Simulation summary

* Nb3SnSe2S6, sheet: DFT (PBEsol) vacuum work function 5.33 eV